formula & space group & system & method & remark & result \\
\hline
Pd (palladium) & - & (001) thin film, ≈10 Å thick, Pd → Co substitution at the outermost Pd sites & PBEsol & - & near-Fermi-level density of states (DOS, window half-width ≈ 0.2 eV) 1.305 states/eV per atom; electron spin polarization in an energy window around E$_{F}$ -72.64 %; maximum spin magnetic moment on a single atom 2.066 μ_B \\
AgCuAl & I4mm & (100) surface, 4.7 Å film & PBE & doubtful & near-Fermi-level density of states (DOS, window half-width ≈ 0.2 eV) 0.346 states/eV per atom \\
PtTiSi$_{2}$ & Pmn2$_{1}$, #31 & (1 0 0)-oriented surface, 8.0 Å thick layer & RPBE & - & near-Fermi-level density of states (DOS, window half-width ≈ 0.2 eV) 0.473 states/eV per atom \\
AlCuCo$_{2}$ & C2/c, #15 & (0 0 1)-oriented surface, 4.1 Å thick layer & PBEsol & - & near-Fermi-level density of states (DOS, window half-width ≈ 0.2 eV) 1.060 states/eV per atom; electron spin polarization in an energy window around E$_{F}$ -44.01 %; maximum spin magnetic moment on a single atom 1.414 μ_B \\
Au$_{2}$SrAs$_{2}$ & P4/nmm, #129 & (1 0 0)-oriented surface, 9.0 Å thick layer & PBE & - & near-Fermi-level density of states (DOS, window half-width ≈ 0.2 eV) 0.411 states/eV per atom \\
Ni$_{2}$YGe$_{2}$ & I4/mmm, #139 & (1 0 0)-oriented surface, 4.1 Å thick layer & PBE & - & near-Fermi-level density of states (DOS, window half-width ≈ 0.2 eV) 0.671 states/eV per atom \\
Pd3Zn & P63/mmc & (0001) surface, 9.0 Å film & LDA & - & near-Fermi-level density of states (DOS, window half-width ≈ 0.2 eV) 1.087 states/eV per atom \\
Ge$_{3}$C & P6$_{3}$mc, #186 & (10-10)-oriented surface, 12.5 Å thick layer & r2SCAN+rVV10 & - & near-Fermi-level density of states (DOS, window half-width ≈ 0.2 eV) 0.243 states/eV per atom \\
CuNi$_{2}$Co & P4mm, #99 & - & PBE & - & near-Fermi-level density of states (DOS, window half-width ≈ 0.2 eV) 1.100 states/eV per atom; average electron speed at the Fermi level 2.587 10⁵ m/s; electron spin polarization in an energy window around E$_{F}$ -65.87 %; maximum spin magnetic moment on a single atom 1.704 μ_B \\
HfZrSe2Te2 & P2/m & sheet, 4 layers & PBE+D3(BJ) & - & near-Fermi-level density of states (DOS, window half-width ≈ 0.2 eV) 0.197 states/eV per atom \\
β-nickel monoaluminide & - & - & r²SCAN & - & near-Fermi-level density of states (DOS, window half-width ≈ 0.2 eV) 0.414 states/eV per atom \\
Pd$_{2}$Pt$_{3}$ & C2/m, #12 & - & PBEsol & - & near-Fermi-level density of states (DOS, window half-width ≈ 0.2 eV) 1.826 states/eV per atom \\
Ni$_{3}$Fe$_{2}$ & - & (100) thin film, roughly 7 Å in thickness, a {211} face of the cubic parent, outermost iron substituted with manganese & PBE & - & near-Fermi-level density of states (DOS, window half-width ≈ 0.2 eV) 0.859 states/eV per atom; electron spin polarization in an energy window around E$_{F}$ -59.97 %; maximum spin magnetic moment on a single atom 4.080 μ_B \\
IrRu & R-3m, #166 & (11-20)-oriented surface, 5.4 Å thick layer & revPBE & - & near-Fermi-level density of states (DOS, window half-width ≈ 0.2 eV) 1.275 states/eV per atom \\
rock-salt TiN & Fm-3m & (110) surface, 10.3 Å film & r²SCAN & - & near-Fermi-level density of states (DOS, window half-width ≈ 0.2 eV) 0.427 states/eV per atom \\
C40 VSi2 & P6422 & (0001) surface, 4.2 Å film & LDA & - & near-Fermi-level density of states (DOS, window half-width ≈ 0.2 eV) 0.827 states/eV per atom \\
ReMoS$_{2}$Te$_{2}$ & Imm2, #44 & (1 1 0)-oriented surface, 15.3 Å thick layer & r²SCAN & - & near-Fermi-level density of states (DOS, window half-width ≈ 0.2 eV) 0.299 states/eV per atom \\
RhGe & Pnma & - & optB88-vdW & - & near-Fermi-level density of states (DOS, window half-width ≈ 0.2 eV) 0.464 states/eV per atom \\
CoIr & - & (001) thin film, roughly 9 Å in thickness, a {311} face of the cubic parent, outermost iridium substituted with platinum & PBE & - & near-Fermi-level density of states (DOS, window half-width ≈ 0.2 eV) 1.459 states/eV per atom; electron spin polarization in an energy window around E$_{F}$ -41.19 %; maximum spin magnetic moment on a single atom 1.846 μ_B \\
NbTiZrN$_{3}$ & Imm2, #44 & (0 1 0)-oriented surface, 4.4 Å thick layer & PBE & - & near-Fermi-level density of states (DOS, window half-width ≈ 0.2 eV) 0.510 states/eV per atom \\
ordered Hf$_{0.5}$Zr$_{0.5}$ & R-3m, #166 & (10-10)-oriented surface, 6.4 Å thick layer & PBE & - & near-Fermi-level density of states (DOS, window half-width ≈ 0.2 eV) 1.349 states/eV per atom \\
Al$_{4}$TaTi & Amm2, #38 & (0 1 0)-oriented surface, 7.7 Å thick layer & PBE & - & near-Fermi-level density of states (DOS, window half-width ≈ 0.2 eV) 0.489 states/eV per atom \\
Ag (elemental silver) & - & (111) thin film, ≈9 Å thick, Ag → Fe substitution at the outermost Ag sites & PBEsol & - & near-Fermi-level density of states (DOS, window half-width ≈ 0.2 eV) 1.345 states/eV per atom; electron spin polarization in an energy window around E$_{F}$ -76.08 %; maximum spin magnetic moment on a single atom 2.945 μ_B \\
MoTiN$_{2}$ & P-6m2, #187 & (11-20)-oriented surface, 5.7 Å thick layer & PBEsol & - & near-Fermi-level density of states (DOS, window half-width ≈ 0.2 eV) 0.722 states/eV per atom \\